First-principles data

intermediate of the proton-transfer (protolysis) reaction Ta(NH2)Br4 + NH3 → Ta(NH2)2Br3 + HBr in the gas phase, singlet state, with the old H-N and the new Ta-N as its only reacting bonds; r²SCAN-D4//ωB97X-D3(BJ) (remark: not checked against measurements); enthalpy at 298 K relative to the separated reactants: 3.3 kJ/mol